{"formula": "monoclinic HfO2", "case": "substitutional Al on the Hf site (AlHf), charge +1, spin 1, about C1 symmetry, nucleus: Hf with 7 O at 2.01 to 2.29 Å, 4.08 Å from the atom with the most spin", "xc": "HSE06 hybrid DFT", "remark": "a lower, rearranged state exists; the isotropic part lacks core polarization", "¹⁷⁷Hf isotropic hyperfine parameter a_iso [MHz]": -10.1, "dipolar ¹⁷⁷Hf hyperfine coupling constant T (A∥ = a_iso + 2T) [MHz]": 0.31}